First-principles data

Formula  Space group  Functional  Average volume per atom [Å³/atom]
MoBeF$_{5}$  #15  r²SCAN+U  13.2
LiCsCl$_{2}$  #129  r²SCAN+rVV10  27.7